{"formula": "cubic F12 Hg4 K3", "sg": "Im-3, no. 204", "xc": "r²SCAN+rVV10", "net magnetic moment μ [μ_B/atom]": 0.00}
{"formula": "orthorhombic ordered GaSb0.25P0.75", "sg": "Amm2, no. 38", "xc": "r²SCAN+rVV10", "net magnetic moment μ [μ_B/atom]": 0.00}
{"formula": "rhombohedral BiFeO3", "sg": "R3c, no. 161", "xc": "r²SCANh", "net magnetic moment μ [μ_B/atom]": 0.00, "experiment": "BiFeO3 (perovskite): saturation moment per atom = 0.01 μB (in a saturating field, 5 K, weak ferromagnetism of canted antiferromagnet, epitaxial film, SQUID magnetometry)"}
{"formula": "tetragonal P1 Pd5 Tl1", "sg": "P4/mmm, no. 123", "xc": "r²SCAN", "net magnetic moment μ [μ_B/atom]": 0.00}